## the bcc W(110) / 7 S atoms per nm² / bcc W(110) junction, listed from the bottom up, close-packed rows parallel
r2SCAN meta-GGA results
remark: an idealized interface
mean Bader charge of the interlayer's S atoms: -0.97 e
shortest S-W distance: 2.37 Å

## Mo/Mo via interface, bcc (110) on both sides, with 12.5 S atoms/nm² at the interface, stack given from the bottom upwards, close-packed rows aligned
r2SCAN meta-GGA results
remark: an idealized interface
mean Bader charge of the interlayer's S atoms: -0.91 e
shortest S-Mo distance: 2.35 Å